1. NbW₂Mo (space group No. 10), biaxial ε_∥ = -1%, (001) plane: DFT-PBEsol calculated band gap 0.0 eV
2. TiWGe (space group No. 189): DFT-r2SCAN calculated band gap 0.0 eV